DFT results

manganese diselenide (#58) was studied in r2SCAN meta-GGA, where its density equals 5.28 g/cm³, its energy above competing phases equals 74 meV/atom, its cohesive energy equals 3.36 eV/atom and its states at Fermi level equals 0.07 per eV per atom.

Within DFT (PBE), Mg2(PO4)(OH) (P-1) is found to have a volume of 11.2 Å³/atom.

Within DFT (PBE), Sb<sub>3</sub>AsO<sub>6</sub> (#166) is found to have a volume of 19.6 Å³/atom.

Na<sub>3</sub>BN<sub>2</sub> (#136) was studied in HSE06 hybrid DFT, where its calculated band gap equals 2.61 eV.